r²SCAN run on Ca2IrNa2O6 in C2/m finished: electron effective mass for density of states calculations = 14 mₑ, effective density of states at the conduction band edge at 300 K = 1.3e+21 cm⁻³, energy of the next same-spin conduction band above the lowest conduction band = 0.00 eV, hole eff. mass = 17 mₑ, hole density-of-states effective mass = 15 mₑ, hole effective density of states (Nv) at 300 K = 1.5e+21 cm⁻³